A Ga atom (bonded to 4 O; 3.71 Å from the defect) at interstitial H (charge -1; as H on metal; nearest metals Ga at 1.6 Å, Zn at 1.8 Å, Ga at 2.9 Å, Ga at 3.2 Å and Zn at 3.2 Å) in amorphous gallium zinc oxide with an atomic Ga:Zn ratio of 2:1 was studied in r2SCAN (remark: such values missed their lab check; a learned potential made the glass; usually not the lowest form at this charge), where its quadrupole interaction constant C_Q of the ⁷¹Ga nucleus equals 11.2 MHz and its asymmetry parameter η of the electric field gradient tensor equals 0.52.

Sc migration by the vacancy mechanism in TiSi in Pnma (on Ti's site, paired with a vacancy of Ti, axes b < c < a) was studied in r2SCAN (remark: not checked against measurements), where its vacancy–solute binding energy, positive for attraction equals 0.03 eV.